GeBiSbTe4 [C2/m], -2.4% biaxial strain in the (001) plane, other dimensions held by PBEsol → mean nearest-neighbour distance 2.945 Å, shortest Sb nearest-neighbour distance 2.969 Å, maximum distance from Sb to its first-shell neighbors 3.168 Å
alpha-Si3N4 [P31c], -2.4% biaxial strain in the (10-10) plane, other dimensions held by PBE → mean nearest-neighbour distance 1.713 Å, shortest Si nearest-neighbour distance 1.703 Å, maximum distance from Si to its first-shell neighbors 1.736 Å
Ag3BY [Pm-3m], fixed YRh3B cell by PBEsol → mean nearest-neighbour distance 2.247 Å, mean bond length between the Ag site and its 2 nearest neighbours 2.075 Å
molybdenum trisulfide (MoS3), 2D slab, under an in-plane biaxial strain of -0.5% by PBEsol (remark: doubtful: the cell may not be fully relaxed) → mean nearest-neighbour distance 2.187 Å, thickness between the outermost atoms 6.178 Å, shortest S nearest-neighbour distance 2.097 Å, maximum distance from S to its first-shell neighbors 2.467 Å
N8Si6Sr [Imm2], strained +1.5% in shear between [001] and [100] by PBEsol → mean nearest-neighbour distance 1.779 Å, shortest N nearest-neighbour distance 1.681 Å, maximum distance from N to its first-shell neighbors 1.770 Å
CuSn3Zr5 [P6_3/mcm], +3% [0001] uniaxial strain, lateral dimensions fixed by r2SCAN → mean nearest-neighbour distance 2.866 Å, shortest Zr nearest-neighbour distance 2.714 Å, maximum distance from Zr to its first-shell neighbors 3.221 Å
O6Si2Zr [C222], +4.5% biaxial strain in (001), no Poisson relaxation by PBE → mean nearest-neighbour distance 1.703 Å, shortest O nearest-neighbour distance 1.664 Å, maximum distance from O to its first-shell neighbors 1.668 Å
TaWMoP3 [Amm2], +2.4% uniaxial strain along [100], other dimensions held by PBEsol → mean nearest-neighbour distance 2.485 Å, shortest W nearest-neighbour distance 2.475 Å, maximum distance from W to its first-shell neighbors 2.489 Å
MoO9W2 [P-3m1], +3.6% biaxial strain in (0001), no Poisson relaxation by PBE → mean nearest-neighbour distance 1.959 Å, shortest W nearest-neighbour distance 1.961 Å, maximum distance from W to its first-shell neighbors 1.962 Å
ClO3Rb [R3m], fixed RbO3Br cell by PBE → mean nearest-neighbour distance 1.834 Å, mean bond length between the Cl site and its 3 nearest neighbours 1.511 Å
IrNi2Si6 [Immm], fixed CoNi2Si6 cell by PBEsol → mean nearest-neighbour distance 2.288 Å, mean bond length between the Ir site and its 8 nearest neighbours 2.391 Å
Cu5W [P6_322], strained +5.4% in shear between [1-100] and [11-20] by PBEsol → mean nearest-neighbour distance 2.497 Å, shortest Cu nearest-neighbour distance 2.483 Å, maximum distance from Cu to its first-shell neighbors 2.667 Å
HfSiO4 [C2/c], on the lattice of GeSiO4 by PBEsol → mean nearest-neighbour distance 1.674 Å, mean bond length between the Hf site and its 4 nearest neighbours 1.867 Å
carbon (C), 2D slab, uniaxial ΔL/L0 = -1% along the in-plane direction orthogonal to a shortest lattice vector by PBEsol → mean nearest-neighbour distance 1.408 Å, thickness between the outermost atoms 0.000 Å, shortest C nearest-neighbour distance 1.408 Å, maximum distance from C to its first-shell neighbors 1.416 Å, transverse in-plane strain ε_trans 0.193 %
S3Se7Sn5 [Cm], strained +1.2% in shear between [010] and [100] by PBE+D3(BJ) → mean nearest-neighbour distance 2.650 Å, shortest Sn nearest-neighbour distance 2.599 Å, maximum distance from Sn to its first-shell neighbors 2.744 Å
Bi3CuHfTi [Pmm2], strained +2.25% in shear between [001] and [100] by PBEsol → mean nearest-neighbour distance 2.878 Å, shortest Ti nearest-neighbour distance 2.870 Å, maximum distance from Ti to its first-shell neighbors 3.024 Å
BaGa2 [P6/mmm], fixed CaGa2 cell by PBEsol → mean nearest-neighbour distance 2.728 Å, mean bond length between the Ba site and its 12 nearest neighbours 3.184 Å
PdPtTe2 [P-3m1], +2.4% uniaxial strain along [1-100], other dimensions held by PBEsol → mean nearest-neighbour distance 2.785 Å, shortest Pt nearest-neighbour distance 2.780 Å, maximum distance from Pt to its first-shell neighbors 2.813 Å
MoN2W [P-3m1], strained +5.4% in shear between [0001] and [11-20] by PBEsol → mean nearest-neighbour distance 2.119 Å, shortest N nearest-neighbour distance 2.118 Å, maximum distance from N to its first-shell neighbors 2.226 Å
scandium tantalate (ScTaO4) [P-4m2], fixed AlTaO4 cell by LDA (remark: doubtful) → mean nearest-neighbour distance 1.983 Å
WSeTe, sheet, +6% uniaxial strain along a shortest lattice vector, other dimensions held by PBE → mean nearest-neighbour distance 2.656 Å, thickness between the outermost atoms 3.704 Å, shortest Te nearest-neighbour distance 2.865 Å, maximum distance from Te to its first-shell neighbors 2.870 Å
scandium aluminate (ScAlO3) [Imma], fixed LuAlO3 cell by r2SCAN → mean nearest-neighbour distance 1.953 Å, mean bond length between the Sc site and its 5 nearest neighbours 2.165 Å
WReS2Se2, sheet by PBEsol → mean nearest-neighbour distance 2.425 Å, thickness between the outermost atoms 3.434 Å, a-axis length 3.150 Å, lattice constant b 5.551 Å, mean bond length between the W site and its 6 nearest neighbours 2.477 Å
O6Pt3Sr [Cmmm], fixed CaPt3O6 cell by PBEsol → mean nearest-neighbour distance 2.010 Å, mean bond length between the Sr site and its 8 nearest neighbours 2.447 Å